Crystal  Method  Remark  Computed Tauc gap [eV]  n(633 nm)
amorphous 74HfO₂–26MgO (mol%)  r²SCAN with HSE06's shift  a learned potential made the glass  5.641  2.017